Calculated properties

* rhombohedral C60 polymer (C): r2SCAN+D3 E_exf 14.0 meV/Å^2
* Bi3SbS6 (space group P2_1/m): DFT-HSE06 theoretical band gap E_g 1.53 eV
* CeNbO4 (space group C2/c): DFT-r2SCAN calculated density 6.03 g/cm^3, formation energy ΔE_cp relative to the most competing phases -74 meV atom⁻¹, cohesive energy E_c 7.01 eV/atom
* MgCaTe2 (space group I-42d): r2SCAN+rVV10 volume 38.1 Å3/atom
* NbSe2 (space group Pm): r2SCAN+rVV10 magnetic moment 0.00 μB/atom
* PdSrSi (space group P2_13): DFT-r2SCAN enthalpy of formation -0.81 eV/atom
* Ta5Se2 (space group I4/mmm): r2SCAN+rVV10 magnetic moment 0.00 μB/atom
* La4Al6O15 (space group C2/c): PBEsol, at the ground state's structure predicted Ce³⁺ 5d level position below the host CBM 0.05 eV
* La16Au24Al7At (space group Cm): DFT-r2SCAN magnetic moment 0.00 μB/atom
* Ir4Cs3P4 (space group I4/mmm): r2SCAN+rVV10 magnetic moment 0.00 μB/atom
* Fe2RhBO6 (space group Pnma): r2SCAN+U OER overpotential 0.34 V, free energy change from *OH to *O 1.47 eV, ΔG(*OH) 0.42 eV
* AlPt4Sc (space group Cmcm): DFT-r2SCAN compression modulus 201 GPa
* CuZn14Ga3Al6TaV7N32 (space group P1): DFT-r2SCAN formation energy ΔE_cp relative to the most competing phases 26 meV atom⁻¹
* BaSrCdTe3 (space group Pnma): DFT-HSE06 theoretical band gap E_g 2.33 eV
* Al4YN5 (space group P6_3mc), (10-10) facet: DFT-r2SCAN γ_surf 1.87 J m⁻²
* Pd4LaB (space group P6/mmm): DFT-r2SCAN G 55 GPa, Young's modulus 145 GPa
* GeSi17C18 (space group Cm), (010) facet: HSE06, as a correction to r2SCAN+rVV10 HSE06 ionization potential 6.33 eV, depth of the HSE06 conduction band minimum below the vacuum level 3.13 eV
* Ni2VPb (space group Cmcm): DFT-r2SCAN volume 16.2 Å3/atom
* Ti33N38 (space group P4/mmm): DFT-r2SCAN compression modulus 155 GPa
* Mg2Sr6Sb2Te5 (space group R-3m): r2SCAN+rVV10 calculated density 4.65 g/cm^3, formation energy ΔE_cp relative to the most competing phases 0 meV atom⁻¹, cohesive energy E_c 3.90 eV/atom
* Ni2Zr3Sc3 (space group Cm): DFT-r2SCAN volume 20.1 Å3/atom
* WIn2N4 (space group R-3), Ag interstitial defect (Ag_i): DFT-r2SCAN (remark: may include the filling of a band) Ag binding energy (one added atom) -1.86 eV
* Ag3Cs9As2I6 (space group R-3m), neutral missing I atom (VI), μ_I at the I-rich limit: r2SCAN+rVV10 energy of formation 3.71 eV
* K12As4O17 (space group P1): r2SCAN+rVV10 volume 17.3 Å3/atom